Calculations on HfTi2VO8 (Pmmm) (-3% uniaxial strain along [001]) with GGA-PBE yield a mean density of states in a window of roughly ±0.4 eV centred on E_F of 0.202 states/eV per atom, an electron spin polarization in an energy window around E_F of 95.43 % and a largest atomic spin magnetic moment of 1.133 Bohr magnetons.
Calculations on Tl (No. 194) with r²SCAN+D3(BJ) yield a lowest ω_opt(Γ) (< 0 if imaginary) of 32.75 1/cm.
Calculations on Pb2SiGe3 (P3m1) with GGA-PBE yield a mean atomic volume of 29.3 Å³/atom.
Calculations on GaSb (No. 119) with PET-OMAD-S (machine-learned potential) yield a mean atomic volume of 22.9 Å³/atom.